Computed values

Calculations on the conversion of adsorbed Mo(NH)Br2 to adsorbed Mo(HBr)NBr on Mo/N-terminated β-Mo2N(001) with rev-vdW-DF2 yield a d(N–H) at the transition state for the bond being cleaved of 3.10 Å, a transition-state Br–H distance for the bond being formed of 1.45 Å, a ν_imag of the transition state (magnitude, slab frozen) of 123 cm-1, a transition-state net Bader charge of the adsorbate of -0.50 e and a ZPE difference between transition state and initial state of -0.14 eV. Calculations on the reaction HMe-amd* → Me-amd* + H* on Al/Rh-terminated RhAl(110) (HMe-amd: N,N'-dimethylacetamidine, Me-amd: N,N'-dimethylacetamidinate) with rev-vdW-DF2 yield a d(N–H) at the transition state for the bond being cleaved of 1.36 Å, a ν_imag of the transition state (magnitude, slab frozen) of 1046 cm-1, a transition-state net Bader charge of the adsorbate of -0.35 e and a ZPE difference between transition state and initial state of -0.19 eV. With rev-vdW-DF2, we obtain for NH2* dissociation to NH* + H* on Ni-terminated δ-Ni2Si(100) (cell axes ordered b < a < c) a d(N–H) at the transition state for the bond being cleaved of 1.49 Å, a ν_imag of the transition state (magnitude, slab frozen) of 1013 cm-1, a transition-state net Bader charge of the adsorbate of -0.89 e and a ZPE difference between transition state and initial state of -0.18 eV. With rev-vdW-DF2, we obtain for the bond scission of adsorbed CHNH2 that gives CHNH* and H* on molybdenum (110) a d(N–H) at the transition state for the bond being cleaved of 1.41 Å, a ν_imag of the transition state (magnitude, slab frozen) of 1253 cm-1, a transition-state net Bader charge of the adsorbate of -0.91 e and a ZPE difference between transition state and initial state of -0.17 eV.